DFT results

r2SCAN+rVV10 with HSE06 band edges gives HgF2(100) covered by cubic CdSe(100) a valence band discontinuity ΔEv (positive if higher in CdSe) of 2.18 eV and a conduction band discontinuity ΔEc (positive if higher in CdSe) of 1.09 eV.

r2SCAN+rVV10 with HSE06 band edges gives P-3m1 SrMg2N2(10-11) on P63mc CdSe(11-20) a valence band discontinuity ΔEv (positive if higher in SrMg2N2) of 0.395 eV and a conduction band discontinuity ΔEc (positive if higher in SrMg2N2) of 1.88 eV.